* HfZr3Se8 (Pmmm): PBE volume 23.6 Å³/atom
* Zn6S3SeTe2 (P3m1): PET-OMAD-S (machine-learned potential) volume 22.6 Å³/atom
* HfZrSi2O8 (Pmm2, orthorhombic): PBEsol volume 11.0 Å³/atom
* Ga3AlN4 (Cm, monoclinic), ε_biax = -3% in the (010) plane: PBE volume 11.0 Å³/atom
* antiperovskite Sc3InC (Pm-3m, cubic): PBEsol volume 18.3 Å³/atom
* LaSc2N3 (P-3m1, trigonal): MACE-MPA-0+D3(BJ) (machine-learned potential) volume 13.2 Å³/atom
* CoNi3Ge2Si2 (Pm, monoclinic), ε_biax = +0.75% in the (001) plane: PBEsol volume 12.4 Å³/atom
* TiSiO4 (Cmmm), at 5 GPa: rigid-ion Morse (force field) volume 9.2 Å³/atom